We ran HSE06 hybrid DFT on the (010) surface of In3NAsSb (Cm) (6.1 Å film) and found that its electron affinity is 4.13 eV. When the (100) surface of CdZnSe2 (Pmn21) (6.2 Å film) is calculated with HSE06 hybrid DFT, the electron affinity is 3.59 eV. When monoclinic ordered GeSe<sub>0.5</sub>Te<sub>0.5</sub> (010) (Cm, #8) (4.0 Å thick) is calculated with LAK, the electron affinity is 3.97 eV. When rhombohedral CSScY (11-20) (R3m, #160) (5.3 Å thick) is calculated with r2SCAN+D3(BJ)-ATM, the electron affinity is 2.89 eV. When hexagonal PRhTi (10-10) (P-62m, #189) (5.4 Å thick) is calculated with r2SCAN meta-GGA (remark: doubtful: the cell's symmetry or starting geometry may have kept it from a lower structure), the electron affinity is 3.81 eV. We ran TASK on rhombohedral CdS (11-20) (R3m, #160) (4.1 Å thick) and found that its electron affinity is 2.66 eV. Experimentally, CdS (P63mc) has an electron affinity of 432 kJ/mol, or 4.48 eV (300 K). We ran DFT-LDA on a two-dimensional (2D) nanosheet of monoclinic CoI<sub>3</sub> (C2/m, #12) (thickness of 2 layers) and found that its electron affinity is 4.91 eV. When a two-dimensional (2D) nanosheet of trigonal O<sub>2</sub>Sn (P-3m1, #164) (thickness of 2 layers) is calculated with rev-vdW-DF2, the electron affinity is 6.30 eV. Experiment gives O2Sn (rutile, P42/mnm) an electron affinity of 4.5 eV (approximate, from conduction band minimum versus vacuum).